GaAs, Ir<sub>Ga</sub> defect, charge +1, spin 1/2, about C3v symmetry, nucleus: As with 4 Ga at 2.45 to 2.46 Å, 6.22 Å from the atom with the most spin, mean of 3 alike / DD-PBE0 on HSE06 geometries (remark: sensitive to the k-mesh; rough, as it's sensitive to the k-mesh) / arsenic-75 quadrupolar coupling constant C<sub>Q</sub>: 11.2 MHz